- RhSi(100) slab in Pnma, outer planes as cut: Si/Rh2/Si/Si at depths of 0.0/1.0/2.1/2.8 Å, axes: 5.6 × 3.1 × 6.4 Å: r2SCAN+rVV10//rev-vdW-DF2 (remark: not checked against measurements) workfunction 4.93 eV
- amorphous In-Ga-Zn oxide (In:Ga:Zn = 1:2:1), O atom (bonded to 3 In and 1 Ga; 3.02 Å from the defect) at interstitial H (charge +1; as a hydroxyl; nearest metals Ga at 2.4 Å, Zn at 2.7 Å, In at 2.7 Å, Ga at 2.8 Å and In at 3.0 Å): HSE06 on r2SCAN geometries (remark: such values missed their lab check; a learned potential made the glass) ¹⁷O quadrupole coupling constant (C_Q) 1.65 MHz